First-principles data

orthorhombic BiInTe (space group Pnma, #62) was studied in DFT (r2SCAN), where its lattice thermal conductivity κa at 300 K from r2SCAN BTE calculations equals 1.63 W/(m·K), its lattice thermal cond. κ_latt ∥ b (T = 300 K, r2SCAN, Boltzmann eq.) equals 4.40 W/(m·K), its c-axis phonon thermal conductivity κph at T = 300 K (Boltzmann transport equation, r²SCAN meta-GGA) equals 0.94 W/(m·K), its cutoff MFP giving half of the total lattice thermal conductivity at 300 K by the BTE with the r2SCAN meta-GGA equals 40.1 nm, its average LTC at 300 K excluding isotope scattering, from r2SCAN Boltzmann transport calculations equals 2.34 W/(m·K) and its 4-phonon to total scattering rate ratio for heat-carrying modes (phonon BTE, r2SCAN, 300 K) equals 11.2 %.

Cu2ZnSiSeS3 (space group Cm) was studied in DFT (r2SCAN), where its lattice thermal conductivity κa at 300 K from r2SCAN BTE calculations equals 7.32 W/(m·K), its lattice thermal cond. κ_latt ∥ b (T = 300 K, r2SCAN, Boltzmann eq.) equals 6.44 W/(m·K), its c-axis phonon thermal conductivity κph at T = 300 K (Boltzmann transport equation, r²SCAN meta-GGA) equals 6.52 W/(m·K), its cutoff MFP giving half of the total lattice thermal conductivity at 300 K by the BTE with the r2SCAN meta-GGA equals 155.2 nm, its average LTC at 300 K excluding isotope scattering, from r2SCAN Boltzmann transport calculations equals 6.83 W/(m·K) and its 4-phonon to total scattering rate ratio for heat-carrying modes (phonon BTE, r2SCAN, 300 K) equals 13.2 %.

Within DFT (r2SCAN), langasite-type Ba3Zn3(TeO6)(PO4)2 is found to have a lattice thermal conductivity κa at 300 K from r2SCAN BTE calculations of 1.25 W/(m·K), a lattice thermal cond. κ_latt ∥ b (T = 300 K, r2SCAN, Boltzmann eq.) of 1.25 W/(m·K), a c-axis phonon thermal conductivity κph at T = 300 K (Boltzmann transport equation, r²SCAN meta-GGA) of 2.14 W/(m·K), a cutoff MFP giving half of the total lattice thermal conductivity at 300 K by the BTE with the r2SCAN meta-GGA of 26.1 nm, an average LTC at 300 K excluding isotope scattering, from r2SCAN Boltzmann transport calculations of 1.56 W/(m·K) and a 4-phonon to total scattering rate ratio for heat-carrying modes (phonon BTE, r2SCAN, 300 K) of 15.7 %.

tetragonal samarium vanadate (space group I41/amd, #141) was studied in DFT (r2SCAN), where its lattice thermal conductivity κa at 300 K from r2SCAN BTE calculations equals 8.14 W/(m·K), its lattice thermal cond. κ_latt ∥ b (T = 300 K, r2SCAN, Boltzmann eq.) equals 8.14 W/(m·K), its c-axis phonon thermal conductivity κph at T = 300 K (Boltzmann transport equation, r²SCAN meta-GGA) equals 10.39 W/(m·K), its cutoff MFP giving half of the total lattice thermal conductivity at 300 K by the BTE with the r2SCAN meta-GGA equals 42.9 nm, its average LTC at 300 K excluding isotope scattering, from r2SCAN Boltzmann transport calculations equals 8.98 W/(m·K) and its 4-phonon to total scattering rate ratio for heat-carrying modes (phonon BTE, r2SCAN, 300 K) equals 6.9 %.